{"formula": "Zr2Au4Cd3", "sg": "P-3m1", "xc": "PET-MAD-S 1.6 (machine-learned potential)", "V/N [Å3/atom]": 19}
{"formula": "LaBi4ScO9", "sg": "Cm", "xc": "r²SCAN", "calculated smallest direct gap [eV]": 2.447}
{"formula": "Rb2InBiCl6", "sg": "R3", "case": "on the lattice of K2InBiCl6", "xc": "DD-r2SCANH", "calculated smallest direct gap [eV]": 3.524}
{"formula": "Ti5Ga3", "sg": "Cmmm", "xc": "GGA-PBEsol", "θD from the mean sound velocity [K]": 397.7}
{"formula": "MgFe2Pd9", "sg": "P4/mmm", "xc": "r²SCAN", "cell parameter a [Å]": 3.888, "c [Å]": 11.62, "mass per unit volume [g/cm3]": 10.34, "mean nearest-neighbour (NN) spacing [Å]": 2.704}
{"formula": "Y4Ga5Ge", "sg": "C2/m", "case": "at the lattice parameters of Y4Si5Ge", "xc": "r²SCAN", "density of electronic states g(E) within roughly 0.2 eV on either side of the Fermi level [states/eV per atom]": 0.704}
{"formula": "Sc2Sb2Se3Te3", "sg": "Pm", "case": "external pressure of 1 GPa", "xc": "HSE06+D3", "calculated energy band gap [eV]": 0.6}
{"formula": "Ti3Ni2Cu", "sg": "P-3m1", "xc": "GGA-PBEsol", "density of electronic states g(E) within roughly 0.2 eV on either side of the Fermi level [states/eV per atom]": 1.310}
{"formula": "vanadium oxydifluoride (VOF2)", "sg": "Imm2", "case": "ferromagnetic alignment", "xc": "B3LYP", "net magnetic moment μ [μ_B/atom]": 0.2}
{"formula": "Li2HgBr4", "sg": "Ama2", "xc": "HISS", "remark": "doubtful: it includes the strain energy of another functional's geometry", "configurational energy (I-42m ordering taken as zero) [meV/atom]": 17.45}
{"formula": "aluminum tetraoxycarbide (Al4CO4)", "sg": "Cmc21", "case": "strained +4.5% in shear between [010] and [100]", "xc": "HSE", "remark": "doubtful", "mh* (harmonic average over directions) [mₑ]": 5.062}
{"formula": "SrZrN2", "sg": "I-42d", "xc": "r2SCAN-L", "electron effective mass m* [mₑ]": 0.57}
{"formula": "RbKGe2H6", "sg": "Pm", "xc": "GGA-PBEsol", "arithmetic mean of the Voigt and Reuss shear moduli [GPa]": 7.62, "Hill Young's modulus EH [GPa]": 19.08, "Poisson's ratio (Hill)": 0.252, "polycrystalline longitudinal elastic wave velocity vl [km/s]": 2.916, "polycrystalline shear wave velocity [km/s]": 1.680}
{"formula": "Hf2Pt2S3Se5", "sg": "P3m1", "case": "+2% uniaxial strain along [1-100]", "xc": "HLE17", "calculated smallest direct gap [eV]": 0.988}
{"formula": "Hf3Ti3CoSb2", "sg": "P-62m", "xc": "GGA-PBEsol", "wavenumber of the lowest-lying optical phonon at the Brillouin zone centre (negative if imaginary) [cm-1]": 89.55}
{"formula": "AuSb3O6", "sg": "P2/m", "xc": "GGA-PBEsol", "remark": "doubtful: the gap is so narrow that the bands may be inverted", "mh* (harmonic average over directions) [mₑ]": 1.691}
{"formula": "Fe6GaTl", "sg": "P4/mmm", "xc": "optB86b-vdW", "net magnetic moment μ [μ_B/atom]": 1.8}
{"formula": "TiSn3S8", "sg": "R-3m", "xc": "MACE-MPA-0 (machine-learned potential)", "V/N [Å3/atom]": 23}
{"formula": "InSc4N5", "sg": "I4/m", "case": "+1.5% biaxial strain in the (001) plane", "xc": "LAK", "remark": "doubtful", "electron effective mass m* [mₑ]": 0.55}
{"formula": "Pt2CoPdNi4Si4", "sg": "Amm2", "case": "+1% equibiaxial strain in (001)", "xc": "r²SCAN", "cell parameter a [Å]": 3.522, "b lattice parameter [Å]": 7.060, "c [Å]": 11.92, "mass per unit volume [g/cm3]": 10.12, "mean nearest-neighbour (NN) spacing [Å]": 2.288, "shortest center-to-vertex distance in the Pt coordination polyhedron [Å]": 2.330}
{"formula": "TaMo3", "sg": "Immm", "case": "-1% uniaxial strain along [001]", "xc": "GGA-PBEsol", "V/N [Å3/atom]": 16}
{"formula": "LiGa3", "sg": "Pm-3m", "xc": "HSE", "calculated energy band gap [eV]": 0.0}
{"formula": "delafossite InAgO2", "sg": "R-3m", "case": "+3.38% shear strain between [1-100] and [11-20]", "xc": "HSE12s", "calculated energy band gap [eV]": 1.8, "lab value": "unstrained InAgO2 (R-3m): band gap = 2.0 eV"}
{"formula": "Pd3In", "sg": "Pm-3m", "xc": "DFT-LDA", "density of electronic states g(E) within roughly 0.2 eV on either side of the Fermi level [states/eV per atom]": 0.854, "Fermi velocity averaged over the Fermi surface [10⁵ m/s]": 3.406}